Calculated properties

formula & space group & system & functional & result \\
\hline
zinc blende gallium arsenide & - & S-Ga pair (S$_{\mathrm{As}}$–Ga$_{\mathrm{As}}$), charge state -1, Cs symmetry & HSE06 at r2SCAN's lattice & mean distance from S to 3 Ga neighbours (for the defect's S, 64-site cell, one k-point) 2.456 Å \\
wurtzite gallium nitride & P6$_{3}$mc & S-Mn pair (S$_{\mathrm{N}}$–Mn$_{\mathrm{Ga}}$), charge state +1, Cs symmetry & r2SCAN & mean distance from S to 3 Ga neighbours (for the defect's S) 2.242 Å; net spin moment 4 μB \\